First-principles data

ZnMe2 adsorbed on bare Ge(100), with buckled dimers (p(2×2)), coverage 0.78 per nm², intact by r2SCAN+rVV10 (remark: at best metastable, as a reacted form is lower in r2SCAN+rVV10) => shortest nonbonded distance from adsorbate Zn to surface Ge 3.38 Å, largest change in Zn-C bond length on adsorption 0.013 Å